DFT results

HSE06 run on ordered Ta0.0625Nb0.9375 [Cmmm, no. 65], neutral Ta_{Nb} (site 2 of 7), 32-atom cell, Nb-rich (remark: doubtful: it includes the strain energy of another functional's geometry) finished: E_form = -0.07 eV
HSE06 run on PdAu7Ag4 [P-1] finished: mean density of states in a window of roughly ±0.4 eV centred on E_F = 0.224 states/eV per atom
PET-OMat-S (machine-learned potential) run on IrCoPtAl(110) surface [P4mm, no. 99], 5.9 Å film finished: surface energy = 2.01 J/m2
r2SCAN run on Cr3Mn4 [I4/mmm] finished: lattice parameter a = 2.786 Å, c-axis lattice parameter = 19.60 Å, density = 8.201 g cm⁻³, mean NN distance = 2.375 Å, minimum nearest-neighbour distance = 2.370 Å
HSE06 run on HfN [P63/mmc], (10-10) surface, 5.4 Å film (remark: doubtful: the average over energy may be far from the value at the Fermi level itself, and can even change the other way) finished: mean density of states in a window of roughly ±0.2 eV centred on E_F = 0.283 states/eV per atom
PBEsol run on InAl2NAs2 [Cm, no. 8] finished: volume = 19.2 Å^3/atom
r2SCAN run on ScPtIn2 [Cmcm], (001) surface, 11.4 Å film finished: vacuum work function = 4.04 eV
LDA run on TaNb2Mo3(110) surface [P4/mmm, no. 123], 4.5 Å film finished: mean density of states in a window of roughly ±0.2 eV centred on E_F = 1.313 states/eV per atom
HSE06 run on Ba2PdSe(11-20) surface [R-3m, no. 166], 6.8 Å film finished: IP = 3.13 eV
PBEsol run on 6H-ZnS [P63mc, no. 186], As_{Zn} (site 2 of 3), 1 in 24 (remark: doubtful: the cell isn't fully relaxed) finished: substitution energy E_sub = 3.76 eV
MACE-MPA-0 (machine-learned potential) run on Na5CuN2 [I4/mmm, no. 139] finished: Hill-averaged shear modulus G_H = 15.53 GPa, VRH Young's modulus = 39.53 GPa, highest Gamma-point phonon wavenumber of the calculated cell = 633.9 cm^-1, Voigt-Reuss-Hill Poisson ratio ν_VRH = 0.273, speed of sound (longitudinal, polycrystalline) = 5.226 km s⁻¹, polycrystalline transverse sound velocity = 2.921 km s⁻¹
HISS run on Hf2SnSSe5 [P3m1, no. 156], Zr_{Sn}, 1 in 4 finished: calculated largest E_g near the Fermi energy = 0.898 eV, calculated electronic gap between occupied and empty levels = 0.898 eV
r2SCAN run on MgBi2O6 [P42/mnm, no. 136], In_{Mg}, 25% In finished: lattice parameter a = 4.875 Å, c-axis lattice parameter = 9.890 Å, mean dopant–neighbour distance over the 6 closest atoms = 2.147 Å, ΔV_atom/V_atom = 2.694 %
r2SCAN run on SnHg3S4 [I-42m] finished: volume = 27.8 Å^3/atom
DD-r²SCANH run on RbKPdBr4 [Pmmm], neutral K vacancy, 28-atom cell (remark: doubtful: the k-mesh, or the interpolation on it, may be too coarse) finished: calculated largest E_g near the Fermi energy = 3.203 eV
optB88-vdW run on AgP2VS6 [P2/c, no. 13], 2D form, 2 layers (remark: not the ground state) finished: net spin moment = 0.20 μB/atom
PBEsol+DMFT run on Co3AuSn2, slab cut parallel to the (10-10) plane, about 11 Å thick (on the ordered crystal's own axes) finished: highest long-lived on-site d-electron moment in the paramagnetic (PM) phase = 1.122 Bohr magnetons, largest instantaneous d-shell magnetic moment = 1.650 Bohr magnetons, quasiparticle mass enhancement factor m*/m_b = 2.378
MS1 run on Ca3Gd4O9 [R3, no. 146], Bi_{Ca} (site 3 of 3), 1 in 6 (remark: doubtful: the run may have ended in a false, metastable or unconverged electronic or spin state) finished: calculated largest E_g near the Fermi energy = 1.325 eV, calculated electronic gap between occupied and empty levels = 0.915 eV
HSE06 run on MoCuAl10 [P-1, no. 2], neutral V_{Al} (next to 9 Al and 3 Cu), 36-atom cell, from the pure elements (remark: doubtful: it includes the strain energy of another functional's geometry) finished: E_form = 0.11 eV
PBEsol run on Ni2AgCuAl6 [P3m1, no. 156] finished: lowest zone-center optical phonon frequency (negative if imaginary) = 85.76 cm^-1
PBEsol run on LiNbO3-type MgSnO3(11-20) surface, 7.9 Å film finished: surface energy = 1.63 J/m2
PBEsol run on InSnSb(11-20) surface [P63mc, no. 186], 8.5 Å film finished: mean density of states in a window of roughly ±0.2 eV centred on E_F = 0.338 states/eV per atom
HSE06 run on BaSrAgSbO6 [I-4, no. 82] (remark: doubtful: the cell and its end members may not have kept one structure) finished: ΔH_mix relative to Ba2AgSbO6 (I4/m) and Sr2AgSbO6 (I4/m) = 4.939 meV per atom
rSCAN run on antifluorite Mg2Si(311) surface, 5.7 Å film finished: vacuum work function = 4.44 eV
r²SCAN+D3(BJ) run on TaW3S8 [Imm2, no. 44], neutral V_{W} (site 2 of 2), 24-atom cell finished: mean density of states in a window of roughly ±0.4 eV centred on E_F = 0.213 states/eV per atom
r2SCAN run on ordered Sn0.25Ge0.75 [P3m1, no. 156], neutral Sn_{Ge} (site 2 of 6), 32-atom cell finished: average outward movement of the atoms coordinating the defect site = 0.111 Å, maximum atomic displacement in the host lattice = 0.134 Å
HSE12s run on LiH2N, sheet finished: calculated largest E_g near the Fermi energy = 4.286 eV, calculated electronic gap between occupied and empty levels = 4.286 eV
HSE06 run on ordered K0.5Na0.5C(010) surface [Pnma, no. 62], 8.2 Å film finished: calculated minimum direct band gap = 4.572 eV
r2SCAN run on HgMnO3 [R-3, no. 148], neutral V_{Hg}, 40-atom cell, from the pure elements finished: E_form = 2.41 eV
HSE06 run on Mg2TiAu3 [P4/mmm], (101) surface, 6.0 Å film finished: calculated energy gap = 0.00 eV
r2SCAN run on Hf4Co2SnSb [P-1, no. 2] finished: density = 11.51 g cm⁻³, mean NN distance = 2.587 Å, lattice parameter a = 6.766 Å, cell length b = 6.767 Å, c-axis lattice parameter = 8.107 Å, average distance d_avg from Sn to the 9 nearest atoms = 2.905 Å
PET-OMAD-S (machine-learned potential) run on Sc2Pd3Au4 [C2/m] finished: formation energy per atom = -0.71 eV/atom